Simulation summary

LaAgIn2 in Cmcm; DFT-r2SCAN; worst-axis resistivity scaling figure of merit ρ0 × λ: 29.7 ×10⁻¹⁶ Ω m²
Ca3Y2Mg4 in P-3m1; DFT-r2SCAN; worst-axis resistivity scaling figure of merit ρ0 × λ: 21.8 ×10⁻¹⁶ Ω m²
tetragonal Nb2FeCoIr2Zn2 in P-4m2; DFT-r2SCAN; worst-axis resistivity scaling figure of merit ρ0 × λ: 26.3 ×10⁻¹⁶ Ω m²
orthorhombic La5Rh2Pd2 in Cmce; DFT-r2SCAN; worst-axis resistivity scaling figure of merit ρ0 × λ: 50.5 ×10⁻¹⁶ Ω m²
hexagonal ScMg3Ag2 in P63/mmc; DFT-r2SCAN; worst-axis resistivity scaling figure of merit ρ0 × λ: 15.3 ×10⁻¹⁶ Ω m²
hexagonal Zr4GeC2Sb in P-6m2; DFT-r2SCAN; worst-axis resistivity scaling figure of merit ρ0 × λ: 29.4 ×10⁻¹⁶ Ω m²
monoclinic ordered AgTe0.5Se1.5 in Cc; r2SCAN+rVV10; worst-axis resistivity scaling figure of merit ρ0 × λ: 972 ×10⁻¹⁶ Ω m²
orthorhombic LaMn2GeC in Cmcm; DFT-r2SCAN; worst-axis resistivity scaling figure of merit ρ0 × λ: 177 ×10⁻¹⁶ Ω m²
Mg2NiAu4 in I4/mmm; DFT-r2SCAN; worst-axis resistivity scaling figure of merit ρ0 × λ: 20.6 ×10⁻¹⁶ Ω m²
monoclinic La3Au4Si2 in C2/m; DFT-r2SCAN; worst-axis resistivity scaling figure of merit ρ0 × λ: 50.2 ×10⁻¹⁶ Ω m²
Ba2RhCuGa6 in R-3m; DFT-r2SCAN; worst-axis resistivity scaling figure of merit ρ0 × λ: 26.6 ×10⁻¹⁶ Ω m²
IrPtCu2 in R-3m; DFT-r2SCAN; worst-axis resistivity scaling figure of merit ρ0 × λ: 11.7 ×10⁻¹⁶ Ω m²; transport spin polarization: 15 %
orthorhombic Cr3Mn in Immm; DFT-r2SCAN; worst-axis resistivity scaling figure of merit ρ0 × λ: 25.9 ×10⁻¹⁶ Ω m²
tetragonal Hf2TiZnN in P4/mmm; DFT-r2SCAN; worst-axis resistivity scaling figure of merit ρ0 × λ: 18.6 ×10⁻¹⁶ Ω m²
ScPt2Ge in Cmcm; DFT-r2SCAN; worst-axis resistivity scaling figure of merit ρ0 × λ: 53.4 ×10⁻¹⁶ Ω m²
rhombohedral LaMgCu4Al2 in R-3m; DFT-r2SCAN; worst-axis resistivity scaling figure of merit ρ0 × λ: 18.3 ×10⁻¹⁶ Ω m²